{"formula": "O vacancy near the interface of the (001) face of monoclinic HfO2 on amorphous SiO2", "case": "site 5.9 Å inside monoclinic HfO2, counted from interface 2, coordinated to 3 Hf", "xc": "HSE06", "remark": "one site in one model", "M_tot (spin) for charge state 0 [Bohr magnetons]": 0.00, "smallest Hf-Hf interatomic distance across the vacant site (charge state 0) [Å]": 3.28}
{"formula": "clean (0001) facet of Ru", "case": "reaction MoCl5 → MoCl4* + Cl* at a full inhibitor layer of acetylacetone (enol) (bound by Hacac → C5H7O2* + ½ H2; 2.5 per nm²), less one molecule per cell,, cell footprint 1.57 nm², gas pressure set to 10 Pa", "xc": "transition-state theory on optB88-vdW//r2SCAN+rVV10", "remark": "not checked against measurements; its electronic state is in doubt; with estimated vibrations", "lg(k_rev/s⁻¹), T = 400 °C": 8.7, "log10 of the reactive uptake coefficient at 400 °C": 0.0}
{"formula": "Si", "case": "interstitial niobium (Nb_i), charge +1, spin 1, about C3v symmetry, nucleus: Nb with 10 Si at 2.44 to 2.81 Å, part of the defect and with the most spin", "xc": "PBEsol on HSE06 geometries", "remark": "transition-metal guests' couplings missed their lab check; sensitive to the k-mesh; much of the isotropic part may be the PAW potential's error; the PAW potential put a test molecule's isotropic part far off; the orbital term is left out, and may be large", "isotropic part of the ⁹³Nb hyperfine tensor [MHz]": -20.9}
{"formula": "bare C54-TiSi2(001)", "case": "Cl atom (bonded to 2 Ti of the surface) of adsorbed atomic Cl, coverage 0.64 per nm²", "xc": "r2SCAN+rVV10", "remark": "the thin slab distorts; the surface is metastable, as it has a lower form; includes a rearrangement of the slab; a bond of the surface opens", "shortest Cl–Ti bond length to the surface [Å]": 2.47, "largest Cl(adsorbate)–Ti(surface) bond distance [Å]": 2.54, "height along the surface normal, measured from the adsorbate-free slab's topmost heavy atom [Å]": 1.9}
{"formula": "N-for-O substitution in amorphous In-Ga oxide with 3 In to every 1 Ga", "case": "O site, original bond lengths 2.01 Å (Ga) and 2.07, 2.08, 2.28 Å (In), Fermi energy at the CBM, relative to ½N2 and ½O2", "xc": "DD-PBE0", "remark": "a learned potential made the glass; not checked against measurements, and a related check on crystals missed; one site in one model", "defect formation energy E^f[X^q] for q = +1 [eV]": 5.51, "defect formation energy E^f[X^q] for q = -1 [eV]": 3.65}
{"formula": "HfO2/SiO2 dielectric stack on the (001) surface of Si0.75Ge0.25 constrained in plane to the Si lattice constant", "case": "O atom (bonded to 2 Si at 1.59 to 1.67 Å with an angle of 138°; 3.4 Å from the defect's centre; 0.8 Å into the amorphous SiO2 from the Si0.75Ge0.25/SiO2 interface at the channel's lower face) at a Si dangling bond (backed by two Ge and one Si) (charge -1; 0.3 Å into the Si0.75Ge0.25 from the Si0.75Ge0.25/SiO2 interface at the channel's lower face) in a stack", "xc": "HSE06 ΔSCF", "remark": "atoms' shifts narrowly missed their lab check; one small model of the interface; the alloy is an ordered stand-in", "XPS binding-energy shift of O 1s from the same atom's defect-free value [eV]": -0.51}
{"formula": "Zr", "sg": "P63/mmc", "case": "Cu migration by the interstitial mechanism", "xc": "RPBE on r2SCAN geometries", "remark": "not checked against measurements; a lower path may be missing; activation energies built on it missed their lab check", "3D migration barrier [eV]": 0.27}
{"formula": "fluorine substituting for oxygen in amorphous indium gallium zinc oxide (In:Ga:Zn = 3:1:2)", "case": "O site with Ga–O = 1.90 Å and In–O = 2.04, 2.20 Å before defect formation", "xc": "HISS", "remark": "a learned potential made the glass; not checked against measurements; one site in one model", "energy of reaction of ½F2 with the oxygen vacancy of charge 0 to give a filled site of charge +1 (Fermi level at the bottom of the conduction band, negative if energetically favourable) [eV]": -4.47, "energy of reaction of ½F2 with the oxygen vacancy of charge +2 to give a filled site of charge +1 (Fermi level at the bottom of the conduction band, negative if energetically favourable) [eV]": -4.69}
{"formula": "bare Mo(110) versus β-Si3N4(0001) with 6.0 OH and 6.0 NH per nm²", "case": "initial uptake of MoCl5 after the inhibitor acetylacetone (enol) (100 Pa; a layer with a one-molecule gap in each cell wherever it stays), precursor at 10 Pa", "xc": "transition-state theory on optB88-vdW//r2SCAN+rVV10 (no better than guessing on published processes)", "remark": "r2SCAN+rVV10 missed its lab check on sticking probabilities; first steps on ideal surfaces, not a film's selectivity; the limits are for a further step that takes 1 s or no time; the slab has a lower form; this approach missed its lab check on selectivity; uptake on Mo(110) may be too high; uptake on hydroxylated Si3N4 may be too high", "lower limit of log10(uptake rate on Mo(110) / uptake rate on hydroxylated Si3N4) at 250 °C": 0.0, "upper limit of log10 of the uptake rate on Mo(110) over that on hydroxylated Si3N4 at 250 °C": 4.1}
{"formula": "the gas-phase dissociative electron attachment e⁻ + TeCl(OiPr) → Te(OiPr)⁻ + Cl", "xc": "PBE0-D3(BJ)//ωB97X-D3(BJ)", "remark": "not checked against measurements", "0 K thermochemical limit for the reaction [eV]": 0.94}
{"formula": "TaN", "sg": "P-6m2, hexagonal", "case": "free-standing (0001) slab, 0.72 nm thick,, 5 atomic layers thick, Ta-terminated top and bottom, top side covered with 6.7 ordered N adatoms per nm², current in the [11-20] direction at 300 K", "xc": "PBEsol on rescaled r2SCAN geometries", "remark": "not checked against measurements", "ballistic conductance normalised to width [G₀/nm]": 7.28, "Sharvin conductance per unit area [×10¹⁵ S/m²]": 0.786, "(G_bal/A)/(G_bal/A)_bulk": 16.9, "electrical conductivity normalized to the bulk value for the same constant relaxation time": 15.4}
{"formula": "a CuInP2S6-type monolayer of CuInP2S6", "case": "at +4% biaxial strain, uniform polarization reversal at fixed lattice", "xc": "PBEsol", "remark": "not checked against measurements", "switching barrier [meV per 10-atom cell]": 252.21}
{"formula": "La3Ni4Ga2", "sg": "C2/m, monoclinic", "case": "structure optimized with r2SCAN, axes chosen so that a > c > b", "xc": "r2SCAN + spin-orbit coupling + Boltzmann transport with a constant mean free path", "remark": "not checked against measurements", "transverse orbital magnetoresistance Δρ/ρ at Bλ = 100 T nm (averaged over three axes) [%]": 2.7, "transverse orbital magnetoresistance Δρ/ρ at Bλ = 1000 T nm (averaged over three axes) [%]": 69, "orbital contribution to the longitudinal magnetoresistance at Bλ = 100 T nm, averaged over x, y and z [%]": 1.4, "orbital contribution to the longitudinal magnetoresistance at Bλ = 1000 T nm, averaged over x, y and z [%]": 29}
{"formula": "gaseous Zr(OH)⁻", "case": "triplet, anion of: hydroxozirconium", "xc": "B2GP-PLYP-D3(BJ)//ωB97X-D3(BJ)", "remark": "the singlet is spin-contaminated, so the true gap is probably about twice this; spin-contaminated", "electronic energy of the singlet state with respect to the triplet state [eV]": 0.22}
{"formula": "In-Ga-Zn oxide (amorphous, 2:1:1 metal atomic ratio)", "case": "In atom (bonded to 6 O at 2.16 to 2.26 Å), undefected host, quenched structure no. 2", "xc": "r2SCAN", "remark": "such values missed their lab check, which had only other elements; a learned potential made the glass", "nuclear quadrupole interaction constant C_Q(¹¹⁵In) [MHz]": 73, "η (EFG)": 0.26}
{"formula": "nitrogen substituting for oxygen in amorphous indium gallium zinc oxide (In:Ga:Zn = 1:1:2)", "case": "former O site (originally 3 × Zn at 1.93/2.01/2.11 Å, 1 × In at 2.08 Å)", "xc": "HISS", "remark": "a learned potential made the glass; not checked against measurements, and a related check on crystals missed; one site in one model", "energy of reaction of ½N2 with the oxygen vacancy of charge 0 to give a filled site of charge -1 (Fermi level at the bottom of the conduction band, negative if energetically favourable) [eV]": 0.96, "energy of reaction of ½N2 with the oxygen vacancy of charge +2 to give a filled site of charge -1 (Fermi level at the bottom of the conduction band, negative if energetically favourable) [eV]": -0.72}
{"formula": "gas-phase dissociative ionization e⁻ + Hf(OMe)4(NHMe2) → Hf(OMe)4 + HNMe2⁺ + 2 e⁻", "xc": "PBE0-D3(BJ)//ωB97X-D3(BJ)", "remark": "not checked against measurements", "0 K thermochemical limit for the reaction [eV]": 8.75}
{"formula": "S substituting for Co at the coincidence interface of B20 CoSi(001) with Ta-terminated WC-type TaN(0001)", "case": "substituting on the most compressed Co site, one solute atom per 1.54 nm², matched at 8:21 surface cells, rotated by 0°, TaN strained by -0.5% and -1.5%", "xc": "r2SCAN", "remark": "not checked against measurements; an idealized interface, with no sites tried inside the TaN; the host has moments that may be an artifact; the interface was relaxed in a higher electronic state; the solute relaxes over 1 Å off that site", "solute binding energy relative to a substitutional site in bulk CoSi, negative if bound [eV]": -1.44}
{"formula": "shorted ZrO2-based FeCAP (Pca21 phase, (001) orientation) with NiSi2(001) electrodes terminated by silicon", "case": "monodomain ferroelectric 8 cation layers thick, NiSi2 (CaF2 structure) constrained to its in-plane lattice, abrupt interfaces, polarization with respect to Fm-3m fluorite", "xc": "RPBE on r2SCAN+rVV10 geometries", "remark": "not checked against measurements; the electrode is strained by up to 5.8%; an electrode reconstructed", "through-thickness electric field in the film (positive along P, negative against it) [MV/cm]": -0.5}
{"formula": "methyl-terminated OSG (SiCOH) with Me/Si ≈ 0.67 (Si27C18O45H54 cell)", "case": "reaction Si-CH3 + HCl → Si-Cl + CH4 of one molecule with one Si-CH3 bond, 1.83 Å bond selected for a low-energy activated complex, first shell of 3 O and 1 C for the attacked Si, 3 H and 1 Si for the leaving C, Si–C–neighbor angles 111°, 111°, 111°", "xc": "PBE0-D3(BJ) on r2SCAN+rVV10 geometries", "remark": "the same calculation in r2SCAN+rVV10 missed its lab check on reaction energies; the glass is a bond-switching model", "reaction energy (relative to the gas-phase molecule and pristine glass, by-product in the gas phase, negative if exothermic) [eV]": -0.89}
{"formula": "Al(N(CH3)2)* + H* → Al* + HN(CH3)2* on Al/Ni-terminated NiAl(110)", "xc": "rev-vdW-DF2", "remark": "the saddle is only one stage's, and another may be higher; DFT didn't follow the whole path", "transition-state Al–N bond length for the bond being broken [Å]": 1.96, "length of the forming N-H bond in the transition state [Å]": 1.50, "ν‡ (magnitude of the imaginary frequency, fixed slab) [1/cm]": 1345, "net charge on the adsorbate at the saddle point (Bader partitioning) [e]": 0.70, "ZPE(TS) − ZPE(reactant state) [eV]": -0.04}
{"formula": "an isolated pair of neutral Be and Xe atoms", "case": "lowest electronic state found, head-on collision, by centre-of-mass energy", "xc": "scalar-relativistic MP2", "remark": "not checked against measurements", "closest-approach distance at 1000 eV [Å]": 0.3822, "closest-approach distance at 3000 eV [Å]": 0.2369}
{"formula": "near-interfacial H_i defect in an a-Hf0.5Zr0.5O2/a-SiO2 stack", "case": "distance to interface 1 = 4.5 Å, in a-Hf0.5Zr0.5O2, CN(O) = 1 at q = +2, CN(Hf) = 1 and CN(Zr) = 1 at q = -2", "xc": "HSE06", "remark": "one site in one model; its depth differs with its charge", "M_tot (spin) for charge state -1 [Bohr magnetons]": 0.00, "H–Zr bond length, the shortest bond of the H atom, in charge state -1 [Å]": 1.972, "IAO charge of the H atom, charge state -1 [e]": -0.26}
{"formula": "isolated neutral Li–Mg diatomic system", "case": "lowest-lying state found, measured from the free-atom dissociation limit", "xc": "scalar-relativistic ωB97M-V", "remark": "not checked against measurements", "interaction potential at an internuclear distance of 0.25 Å [eV]": 588.0, "interaction potential at an internuclear distance of 0.3 Å [eV]": 413.7, "interaction potential at an internuclear distance of 0.35 Å [eV]": 309.6, "interaction potential at an internuclear distance of 0.4 Å [eV]": 239.1, "interaction potential at an internuclear distance of 0.45 Å [eV]": 185.2, "interaction potential at an internuclear distance of 0.5 Å [eV]": 143.1}